Calculated properties

At the rev-vdW-DF2 level, the SiH3Cl* → SiH3* + Cl* step on TaSi2(10-12) with Si termination and 9.2 Cl per nm² preadsorbed (A = 1.53 nm²) (remark: the layer has a lower arrangement that the search missed; the barrier may be too high, as the path starts above the reactants' lowest state; the surface itself rearranges; counts from the reactant's rearranged layer; the top may be too high, as its layer is in a higher form than the reactant's; may include a further rebuilding of the surface; the layer is metastable) shows a Si-Cl distance in the transition state (breaking bond) of 2.59 Å, a magnitude of the transition state's imaginary frequency (rigid slab) of 83 cm-1, a net Bader charge on the adsorbate in the transition state of -0.25 e and a zero-point correction to the forward barrier of 0.00 eV.

According to rev-vdW-DF2, Cl transfer from adsorbed SiClF2 to the Mo/Si-terminated tetragonal MoSi2(110) surface to give SiF2* and Cl* has a Si-Cl distance in the transition state (breaking bond) of 3.02 Å, a magnitude of the transition state's imaginary frequency (rigid slab) of 52 cm-1, a net Bader charge on the adsorbate in the transition state of -0.61 e and a zero-point correction to the forward barrier of -0.01 eV.

According to rev-vdW-DF2, Si2Cl6* → SiCl2SiCl3* + Cl* on F-precovered, Si-terminated Mo3Si(110) (14.8 F/nm²) (A = 1.35 nm²) (remark: the layer has a lower arrangement that the search missed; the surface itself rearranges; counts from the reactant's rearranged layer; the top may be too high, as its layer is in a higher form than the reactant's; may include a further rebuilding of the surface; a lower path may have been missed) has a Si-Cl distance in the transition state (breaking bond) of 2.59 Å, a magnitude of the transition state's imaginary frequency (rigid slab) of 75 cm-1, a net Bader charge on the adsorbate in the transition state of -0.15 e and a zero-point correction to the forward barrier of -0.02 eV.